DFT results

- SiC (silicon carbide) (P6₃mc, #186), scandium on the silicon sublattice at a threading edge dislocation with b = 1/3⟨11-20⟩, 4H stacking, [0001] line with b = 1/3⟨11-20⟩, glide on (11̄00), lowest-energy reconstruction found for the core, single defect per 10.1 Å length of dislocation: HSE06 on r2SCAN geometries (remark: the same calculation in r2SCAN missed its lab check in Si; may not be converged with the cell's size; a better reconstructed core would probably bind less) binding energy to the dislocation (positive if they attract, charge -1) 4.11 eV, binding energy to the dislocation (positive if they attract, charge 0) 4.68 eV
- GaAs (gallium(III) arsenide) (F4̄3m, #216), Ga-site B at a perfect (undissociated) screw dislocation, Burgers vector 1/2⟨110⟩, line along ⟨110⟩, core structure: glide set, reconstructed with a double period, one defect per 16.0 Å of line: HSE06 on r2SCAN geometries (remark: the same calculation in r2SCAN missed its lab check in Si) binding energy to the dislocation (positive if they attract, charge 0) 0.13 eV
- GaSb (gallium antimonide) (F4̄3m, #216), B_Ga substitutional defect at a 30° Shockley partial with Ga core, Burgers vector 1/6⟨112⟩, line along ⟨110⟩, glide plane (111), core structure: glide set, with its core atoms paired along the line, one defect per 17.3 Å of line: r2SCAN (remark: this method missed its lab check in Si) binding energy to the dislocation (positive if they attract, Fermi level 0.09 eV above the valence band) 0.34 eV, binding energy to the dislocation (positive if they attract, Fermi level 0.36 eV above the valence band) 0.34 eV
- Ta (tantalum metal) (Im3̄m, #229), substitutional Mo on the Ta site at the 1/2⟨111⟩ edge dislocation, Burgers vector b = 1/2⟨111⟩, ξ = ⟨112⟩, glide on (110), linear defect density of 1 per 8.0 Å: PBEsol (remark: the same calculation in r2SCAN missed its lab check) binding energy to the dislocation (positive if they attract) 0.11 eV